DFT results

amorphous In-Ga-Zn-O (In:Ga:Zn = 2:3:1), O atom (bonded to 1 In and 2 Ga; 3.14 Å from the defect) at an O vacancy (charge +2; the missing O was bonded to 1 In, 2 Ga and 1 Zn; nearest metals In at 2.0 Å, Ga at 2.0 Å, Zn at 2.2 Å, Ga at 2.4 Å and Ga at 3.4 Å)
functional: HSE06 on r2SCAN geometries
remark: such values missed their lab check; a learned potential made the glass; includes a lasting rearrangement of the glass
¹⁷O NMR quadrupolar coupling parameter C_Q: 6.14 MHz

near-interface hydrogen interstitial in a-HfO2/ML-WS2, 5.6 Å into the amorphous HfO2 from interface 2, bonded to 1 O at charge +1, bonded to 3 Hf at charge -1, Fermi level at the VBM of monolayer WS2, against H2 molecules
functional: HSE06+D3(BJ)
remark: one site in one model; the H stays a proton, with its electrons on the stack's own atoms; not checked against measurements
formation energy (q = 0): 2.32 eV